DFT results

Crystal & Symmetry & Case & Functional & Enthalpy of solution of Bi substituting for Si [eV] & ΔH_sol(Bi on Si site) at saturation [eV] & Change in supercell volume on replacing one silicon atom with bismuth [Å³] \\
\hline
monoclinic NiPdSi₂ & P2₁/m & dilute Bi impurity & PBEsol & 1.90 & 1.90 & 14.0 \\